DFT results

Formula & Functional & Remark & Shortest Zr-Zr contact [Å] \\
\hline
symmetric tilt boundary on the (20$\bar{2}$5) plane of hcp zirconium, rotation axis [1$\bar{2}$10] & r2SCAN & may depend on the cell's size & 2.90 \\